Calculated properties

Task: estimate the r2SCAN result for FeCoNi₂(101̄0) (space group #164) (thickness t = 4.3 Å).
Answer: E_vac − EF 4.92 eV

Q: What does TM give for substitutional Te on the S site in Cu₃AlS₄ (space group #121) (1-in-16 replacement)?
A: The DOS within ~0.4 eV of EF is 0.620 states/eV per atom.

Q: What does r2SCAN give for a neutral Yb self-interstitial in Yb₇Au₃ (space group #186) (simulation box of 40 atoms) (remark: doubtful: the average over energy may be far from the value at the Fermi level itself, and can even change the other way)?
A: The DOS within ~0.4 eV of EF is 5.723 states/eV per atom.

Task: estimate the PBEsol result for substitutional Zr on the Ca site (site 2 of 3) in SrCa₅Mg₄ (space group #123) (1-in-20 replacement).
Answer: substitution energy E_sub 1.46 eV